Simulation summary

CH3C(C)CHC(C)CH2* dissociation into CH3C(C)CH* and CH2CC* on Ru(10-15) by optB88-vdW//rev-vdW-DF2 (remark: the same calculation in rev-vdW-DF2 missed its lab check) -> activation energy from the adsorbed reactant 1.14 eV